Simulation summary

Formula & System & Method & Remark & E(+3/+2) − E_V, with E_V of SnO [eV] & E(+3/+1) − E_V, with E_V of SnO [eV] & E(+1/-1) − E_V, with E_V of SnO [eV] \\
\hline
near-interface V_O–H complex for a-Al₂O₃ on SnO(001) & located in SnO, interface 1 at a distance of 2.7 Å & TASK & one site in one model; one charge is only metastable; the passivant doesn't stay bonded at the defect; includes a wider rearrangement of the stack; an unsure charge correction; its depth differs with its charge; the same calculation in HSE06 missed its lab check & 0.82 & 0.74 & 1.47 \\